First-principles data

gas-phase dissociative electron attachment e⁻ + InMe2(OiPr) → InMe2⁻ + OiPr; CCSD(T)//ωB97X-D3(BJ) (remark: not checked against measurements); thermochemical threshold energy at 0 K: 2.28 eV
gas-phase DEA reaction CaI2 + e⁻ → CaI⁻ + I; ωB97M-V//ωB97X-D3(BJ) (remark: not checked against measurements); thermochemical threshold energy at 0 K: 2.30 eV
gas-phase dissociative electron attachment e⁻ + phenol → Ph⁻ + OH; PBE0-D3(BJ)//ωB97X-D3(BJ) (remark: not checked against measurements); thermochemical threshold energy at 0 K: 3.76 eV
the gas-phase dissociative ionization e⁻ + MoH(CO)2 → Mo(CO)2 + H⁺ + 2 e⁻; ωB97M-V//ωB97X-D3(BJ) (remark: not checked against measurements; a ground state's spin is unsure); thermochemical threshold energy at 0 K: 16.30 eV
electron-impact ion-pair formation from gas-phase IrF3(OH) yielding IrF3⁺ and OH⁻; B2GP-PLYP-D3(BJ)//ωB97X-D3(BJ) (remark: not checked against measurements; includes a large, rough spin-orbit shift; a ground state's spin is unsure); thermochemical threshold energy at 0 K: 12.25 eV
process SiHCl(g) + e⁻ → SiCl(g) + H⁺(g) + 2e⁻; ωB97M-V//ωB97X-D3(BJ) (remark: not checked against measurements); thermochemical threshold energy at 0 K: 16.59 eV
process TaHCl4(g) + e⁻ → TaCl4(g) + H⁺(g) + 2e⁻; r2SCAN-D4//ωB97X-D3(BJ) (remark: not checked against measurements); thermochemical threshold energy at 0 K: 16.10 eV
production of CF3⁻ plus VCl3 by dissociative attachment of a free electron to vapor-phase V(CF3)Cl3; ωB97M-V//ωB97X-D3(BJ) (remark: not checked against measurements); thermochemical threshold energy at 0 K: -0.33 eV
gas-phase ion-pair formation e⁻ + TiMeF → TiF⁺ + CH3⁻ + e⁻; CCSD(T)//ωB97X-D3(BJ) (remark: not checked against measurements); thermochemical threshold energy at 0 K: 9.72 eV
the gas-phase dissociative ionization e⁻ + ZnH(OMe) → Zn(OMe) + H⁺ + 2 e⁻; PBE0-D3(BJ)//ωB97X-D3(BJ) (remark: not checked against measurements); thermochemical threshold energy at 0 K: 16.93 eV
F⁻ + CH3CH⁺ (rearranged) ion-pair channel of gas-phase CH3CHF under electron impact, parent molecule: 1-fluoroethyl radical; ωB97M-V//ωB97X-D3(BJ) (remark: not checked against measurements); thermochemical threshold energy at 0 K: 9.09 eV
the gas-phase ion-pair formation e⁻ + c-C4HF7 → c-C4F7⁺ + H⁻ + e⁻, parent molecule: heptafluorocyclobutane; PBE0-D3(BJ)//ωB97X-D3(BJ) (remark: not checked against measurements); thermochemical threshold energy at 0 K: 13.61 eV
gas-phase DEA reaction MoF2Cl3 + e⁻ → MoFCl3⁻ + F; ωB97M-V//ωB97X-D3(BJ) (remark: not checked against measurements); thermochemical threshold energy at 0 K: 0.65 eV
the gas-phase dissociative ionization e⁻ + GaH3(SMe2) → GaH2(SMe2)⁺ + H + 2 e⁻; PBE0-D3(BJ)//ωB97X-D3(BJ) (remark: not checked against measurements); thermochemical threshold energy at 0 K: 8.89 eV
gas-phase DEA reaction MoO2ClBr + e⁻ → MoOClBr⁻ + O; B2GP-PLYP-D3(BJ)//ωB97X-D3(BJ) (remark: not checked against measurements); thermochemical threshold energy at 0 K: 4.31 eV
gas-phase ion-pair formation e⁻ + HfCl4(NCMe) → HfCl4⁻ + MeCN⁺ + e⁻, NCMe: acetonitrile; r2SCAN-D4//ωB97X-D3(BJ) (remark: not checked against measurements); thermochemical threshold energy at 0 K: 11.28 eV
the gas-phase dissociative electron attachment e⁻ + Zr(OH) → Zr + OH⁻; PBE0-D3(BJ)//ωB97X-D3(BJ) (remark: not checked against measurements; an atom's spin-orbit lowering may be too small); thermochemical threshold energy at 0 K: 3.57 eV
the gas-phase ion-pair formation e⁻ + Ta(NMe2)3 → Ta(NMe2)2⁺ + NMe2⁻ + e⁻; r2SCAN-D4//ωB97X-D3(BJ) (remark: not checked against measurements; a ground state's spin is unsure); thermochemical threshold energy at 0 K: 8.71 eV
process WHF(g) + e⁻ → WF(g) + H⁺(g) + 2e⁻; r2SCAN-D4//ωB97X-D3(BJ) (remark: not checked against measurements); thermochemical threshold energy at 0 K: 16.66 eV
gas-phase ion-pair formation e⁻ + Sn(tBu)(NMe2)2 → Sn(NMe2)2⁻ + tBu⁺ + e⁻; r2SCAN-D4//ωB97X-D3(BJ) (remark: not checked against measurements); thermochemical threshold energy at 0 K: 6.70 eV
ion-pair production in the gas phase (e + InH2F → InHF⁺ + H⁻ + e); r2SCAN-D4//ωB97X-D3(BJ) (remark: not checked against measurements); thermochemical threshold energy at 0 K: 9.91 eV
gas-phase dissociative electron attachment e⁻ + Hf(NMe2)3(NEtMe) → Hf(NMe2)3⁻ + NEtMe; PBE0-D3(BJ)//ωB97X-D3(BJ) (remark: not checked against measurements); thermochemical threshold energy at 0 K: 3.85 eV
the gas-phase dissociative electron attachment e⁻ + TiI3 → TiI2⁻ + I; CCSD(T)//ωB97X-D3(BJ) (remark: not checked against measurements; some of this molecule's thresholds have a large triples correction; a ground state's spin is unsure); thermochemical threshold energy at 0 K: 1.41 eV
the gas-phase dissociative electron attachment e⁻ + PO2 → PO⁻ + O; B2GP-PLYP-D3(BJ)//ωB97X-D3(BJ) (remark: not checked against measurements); thermochemical threshold energy at 0 K: 4.05 eV